Ti2InC MAX phase: theory against experiment

Bulk modulus
- measured: 148 GPa (MAX phase)
- calculated, HSE06+D3: 162 GPa
- calculated, DFT-LDA: 149 GPa
- calculated, PBE+D3: 141 GPa
- calculated, revPBE+D3: 146 GPa
- calculated, HSE06 hybrid DFT: 144 GPa
- calculated, GGA-PBEsol: 140 GPa
- calculated, PET-OMat, Reuss's bound at 300 K, on a structure that the potential relaxed and DFT didn't: 119 GPa
- calculated, r2SCAN meta-GGA: 138 GPa
- calculated, PBE0: 145 GPa
- calculated, r²SCAN+D3: 145 GPa
- calculated, revTPSS: 140 GPa
- calculated, RPBE: 119 GPa
- calculated, GGA-PBE: 127 GPa
- calculated, BEEF-vdW: 125 GPa

Superconducting temperature
- measured: 3.1 K
- calculated, isotropic Eliashberg theory in PBEsol: 0 K
- calculated, anisotropic Eliashberg theory in PBEsol: 0 K
- calculated, isotropic Eliashberg theory in r²SCAN: 0 K
- calculated, anisotropic Eliashberg theory in r²SCAN: 0 K
- calculated, r2SCAN meta-GGA: 0 K

Density
- measured: 6.19 g/cm³ (X-ray diffraction)
- measured: 6.2 g/cm³ (theoretical density from lattice parameters)
- calculated, GGA-PBEsol: 6.298 g/cm³
- calculated, GGA-PBE: 6.073 g/cm³
- calculated, r²SCAN+rVV10: 6.21 g/cm³
- calculated, r2SCAN meta-GGA: 6.15 g/cm³